Calculated properties

[r2SCAN+rVV10] β-Si3N4(0001) with 6.0 NH2/nm² and 6.0 NH/nm², gain peak (mostly the N-H stretch of weakly hydrogen-bonded NH2 bonded to Si) in the infrared difference spectrum (after less before, reacting groups only, field normal to the surface, 20 cm-1 line width) of the step N-H* + HfI4 → N-HfI3* + HI, cell covering 1.5 square nanometres (remark: not checked against measurements; the product may have lower forms): increase in IIR per cell, reported as one line of the same peak amplitude = 29 km/mol
[r2SCAN+rVV10] α-cristobalite SiO2(101) with a single-silanol density of 4.9 nm⁻², gain peak (mostly the antisymmetric N-H stretch of NH2 bonded to Hf) in the infrared difference spectrum (after less before, reacting groups only, field normal to the surface, 20 cm-1 line width) of the step O-HfI3* + NH3 → O-HfI2(NH2)* + HI (earlier: HfI4 binds at O-H and loses I as HI), cell covering 1.6 square nanometres (remark: not checked against measurements; the product may have lower forms): increase in IIR per cell, reported as one line of the same peak amplitude = 7.3 km/mol